First-principles data

crystal  symmetry  method  formation enthalpy [eV per atom]
intermetallic TaFeCo4  P3m1  DFT (r2SCAN)  -0.04
intermetallic CaYIr3Ga  R3m  DFT (r2SCAN)  -0.75
CuGa2AsS2  I-4m2  DFT (r2SCAN)  -0.59
Ga4V2O9 (gallium vanadium oxide)  P-3c1  r2SCAN+U  -2.26
La3Rh9SiB5  P-6m2  DFT (r2SCAN)  -0.78
BaNb2Te4 (barium niobium telluride)  Pbcm  hybrid DFT (HSE06)  -0.94
GaAlSe2Br2  Pm  DFT (r2SCAN)  -1.00
Hf2BeB (hafnium beryllium boride)  Amm2  DFT (PBEsol)  -0.42